Na2TiGeO5 [P4/nmm], In substituting for Ge, 1 in 4 by SevenNet-l3i5 (machine-learned potential) → substitution energy 2.78 eV
AlB2-type ScB$_2$ [P6/mmm, no. 191], Lu dopant on a Sc site, 1 in 18 by PET-MAD-S 1.6 (machine-learned potential) → substitution energy 0.51 eV
chalcopyrite MgGeAs$_2$, Co dopant on a Ge site, 1 in 10 by PET-OMat-S (machine-learned potential) → substitution energy 1.42 eV
ZnN$_6$ [C2, no. 5], Mg dopant on a Zn site, 1 in 6 by PBEsol → substitution energy -2.07 eV
BaLa$_2$ZnS$_5$ [I4/mcm, no. 140], Ce dopant on a La site, 1 in 8 by PET-OMat-S (machine-learned potential) → substitution energy 0.50 eV
Y$_4$AsP$_2$Se [P2/m, no. 10], S dopant on a Se site, 1 in 4 by r²SCAN+SOC (remark: doubtful: it includes the strain energy of another functional's geometry) → substitution energy -0.38 eV
L12 CrPt3 [Pm-3m], Zn substituting for Pt, 1 in 24 by r²SCAN → substitution energy -0.75 eV
Rb$_2$KRhF$_6$ [Fm$\bar{3}$m, no. 225], Ag dopant on a K site, 1 in 4 by r²SCAN → substitution energy 3.75 eV
NbPd$_9$Ag$_2$ [P4/mmm, no. 123], Pt dopant on a Pd site (site 1 of 4), 1 in 18 by PBEsol → substitution energy -0.32 eV
UH₂O₄ [Cmce], Nb_U defect, 1 out of 8 by r²SCAN (remark: doubtful: it includes the strain energy of another functional's geometry) → substitution energy 5.99 eV
Mn$_2$Zn$_5$Ga [Pbam, no. 55], Hg dopant on a Ga site, 1 in 4 by PET-OMat-S (machine-learned potential) → substitution energy 0.96 eV
BSi2P [I-42d], Sn substituting for P, 1 in 16 by PBEsol (remark: doubtful) → substitution energy 2.64 eV
Zn$_2$AlNO$_2$ [Cmc2$_1$, no. 36], Pb dopant on an Al site, 1 in 6 by r²SCAN+rVV10 (remark: doubtful: it includes the strain energy of another functional's geometry) → substitution energy 6.58 eV
B20 NiSi [P213], Bi substituting for Ni, 1 in 16 by LDA (remark: doubtful: it includes the strain energy of another functional's geometry) → substitution energy 5.72 eV
Y$_2$Hf$_3$Zn$_2$ [R3m, no. 160], Hg dopant on a Zn site (next to 4 Hf, 4 Y and 3 Zn), 1 in 8 by HSE06 → substitution energy -0.14 eV
A15 Cr$_3$Si, Pt dopant on a Si site, 1 in 8 by PET-OMat-S (machine-learned potential) → substitution energy 1.39 eV